Calculated properties

NbN (space group P-6m2), dissolved Ru, rich limits from the elemental reference phases or the onset of spontaneous vacancy formation, neglecting secondary compound phases
functional: DFT (r2SCAN)
remark: this method missed its lab check; may not be converged with the cell's size; this route is in doubt
equilibrium activation energy of diffusion by N vacancies, from its most stable site (Nb-rich): 7.17 eV
equilibrium activation energy of diffusion by N vacancies, from its most stable site (N-rich): 15.14 eV